Calculated properties

Q: What does r2SCAN meta-GGA give for W2TaN3 in P-6m2?
A: The density of states within about 0.2 eV of the Fermi energy is 0.452 states/eV per atom.